* OH-covered monoclinic HfO2(-111) (2.3 terminal OH nm⁻², 2.3 bridging OH nm⁻²), band of the O-H stretch of OH bonded to Hf (one mode per cell) at the reacting site before the step O-H* + RuCp2 → O-Ru(C5H5)* + CpH, 1.3 nm² per periodic cell: rev-vdW-DF2 (remark: not checked against measurements) out-of-plane IR intensity per cell 9.3 km/mol
* β-Si3N4(0001) surface terminated with 6.0 NH2 and 6.0 NH per nm², band of the symmetric C-H stretch of CH2 bonded to two C (one mode per cell) at the reacting site after the step N-H* + Si(nPr)(OMe)3 → N-Si(nPr)(OMe)2* + MeOH, 1.5 nm² per periodic cell: r²SCAN+rVV10 (remark: not checked against measurements; the product may have lower forms) out-of-plane IR intensity per cell 5.2 km/mol
* Q³ α-cristobalite SiO2(101) surface (4.9 SiOH nm⁻²), band of the torsion of OH bonded to Si (mixed with the bend of OH bonded to Si and Ta; torsion of OH bonded to Ta; the lower in wavenumber of 2 such; 2 modes per cell) at the reacting site before the step Ta-O-H* + HfCl4 → Ta-O-HfCl3* + HCl (earlier: TaCl5 binds at O-H and loses Cl as HCl, then H2O replaces the grafted group's Cl with OH, releasing HCl (four times)), 1.6 nm² per periodic cell: r²SCAN+rVV10 (remark: not checked against measurements; less sure, as it couples to atoms that were held) out-of-plane IR intensity per cell 13 km/mol
* hydroxylated α-Al2O3(0001) surface with 15.3 bridging OH groups per nm², band of the antisymmetric Al-O stretch of OH bonded to two Al (one mode per cell) at the reacting site after the step Ru(chd)(CO)3 → Ru(chd)(CO)2* + CO (chd = 1,3-cyclohexadiene), 1.4 nm² per periodic cell: DFT (PBEsol) (remark: not checked against measurements; the product may have lower forms; less sure, as it couples to atoms that were held) out-of-plane IR intensity per cell 5.6 km/mol
* Si(110) covered with hydrogen except at the reacting site, band of the Si-Cl stretch of Cl bonded to Si (one mode per cell) at the reacting site after the step SnCl4(g) → SnCl3* + Cl* (at two bonded surface atoms (bare Si and bare Si)), 1.3 nm² per periodic cell: rev-vdW-DF2 (remark: not checked against measurements; the product may have lower forms) out-of-plane IR intensity per cell 5.0 km/mol
* amorphous InGaZnO4 slab bearing 6.9 OH per square nanometer of surface, band of the O-H stretch of hydrogen-bonded OH bonded to Mo (one mode per cell) at the reacting site after the step O-MoO2Cl* + H2O → O-MoO2(OH)* + HCl (earlier: MoO2Cl2 binds at O-H and loses Cl as HCl), 1.2 nm² per periodic cell: DFT (PBEsol) (remark: not checked against measurements; one small patch, and a learned potential made the glass; the product may have lower forms) out-of-plane IR intensity per cell 62 km/mol
* Ru(0001) with 0.25 ML of O in hcp hollows, (2×2), band of the rock of CH3 bonded to C (mixed with the wag of CH2 bonded to C and Zn; the 2nd highest in wavenumber of 4 such; 2 modes per cell) at the reacting site after the step ZnEt2 → ZnEt* + Et*, 1.0 nm² per periodic cell: rev-vdW-DF2 (remark: not checked against measurements; the product may have lower forms) out-of-plane IR intensity per cell 34 km/mol
* bare Al(111), band of the antisymmetric C-H stretch of CH2 bonded to C and Ru (2 modes per cell) at the reacting site after the step Ru(dmbd)(CO)3 → Ru(dmbd)(CO)2* + CO* (dmbd = 2,3-dimethylbutadiene), 1.1 nm² cell: rev-vdW-DF2 (remark: not checked against measurements; the product may have lower forms) out-of-plane IR intensity per cell 2.4 km/mol
* p(2×2)-O on Ir(111) at a quarter monolayer in fcc hollows, band of the O-H stretch of weakly hydrogen-bonded OH bonded to two Ir (one mode per cell) at the reacting site after the step RuCp2 → C10H9Ru* + H* (RuCp2 dissociates at a C-H bond of a ring), 1.0 nm² per periodic cell: DFT (PBEsol) (remark: not checked against measurements; the product may have lower forms) out-of-plane IR intensity per cell 28 km/mol